Computed values

cobalt orthoarsenate in P21/c by r2SCAN+U -> volume per atom 11.9 Å^3/atom
Cu4Au4Ga in I4/mmm by r2SCAN -> unsigned quadrupole coupling constant (QCC) of Ga 3.28 MHz, Ga NQR frequency ν_NQR (highest line) 1.64 MHz
LiBaAs in P-6m2 by r2SCAN+rVV10 shifted to the HSE06 gap -> computed absorption onset relative to the band gap 0.02 eV, E_onset (direct absorption, α = 10/μm) 2.17 eV, α_direct at λ = 589 nm 5.9 per μm, ideal solar cell efficiency η (thickness L = 0.5 μm, direct absorption) 31.8 %
ordered LaPd2Ge1.5Si0.5 in P-4m2 by r2SCAN -> Vzz(La) 1.88 ×10²¹ V/m², asymmetry parameter of the electric field gradient at La 0.41, unsigned quadrupole coupling constant (QCC) of La 9.37 MHz, La NQR frequency ν_NQR (highest line) 1.97 MHz, Vzz(Si) -3.77 ×10²¹ V/m², asymmetry parameter of the electric field gradient at Si 0.00
B2 TaRu in Pm-3m by r2SCAN -> electron occupation of the 5d subshell per tantalum atom 3.8, occupied Ta 5d band centre relative to EF -3.67 eV, electron occupation of the 4d subshell per ruthenium atom 7.3, occupied Ru 4d band centre relative to EF -3.68 eV
K2Zn5As4 in Cmcm by r2SCAN -> electron mass parallel to the a-axis 0.14 m0, me* along c 0.15 m0, electron effective mass along b 0.23 m0
Ag2AuGeSe4 in I-4 by r2SCAN+rVV10 -> reflectance at a wavelength of 450 nm 23 %, reflectance at a wavelength of 550 nm 21 %, reflectance at a wavelength of 633 nm 24 %, reflectance at a wavelength of 650 nm 26 %
BaNi2Ge in R-3m by r2SCAN -> Vzz(Ba) -21.6 ×10²¹ V/m², asymmetry parameter of the electric field gradient at Ba 0.00, unsigned quadrupole coupling constant (QCC) of Ba 123 MHz, Ba NQR frequency ν_NQR (highest line) 61.5 MHz, Vzz(Ni) 3.90 ×10²¹ V/m², asymmetry parameter of the electric field gradient at Ni 0.00
ScZrGa4 in Imm2 by r2SCAN -> C11 195 GPa, C12 73.6 GPa, C13 71.6 GPa, C22 188 GPa, C23 52.2 GPa, C33 170 GPa
La6Pt5 in C2/m by r2SCAN -> computed E_gap with SO coupling 0.00 eV
Ti2PdPt in P4/mmm by r2SCAN -> unsigned quadrupole coupling constant (QCC) of Pd 10.1 MHz, Pd NQR frequency ν_NQR (highest line) 3.02 MHz
Y3AgSn3 in C2/m by r2SCAN -> compression modulus 72 GPa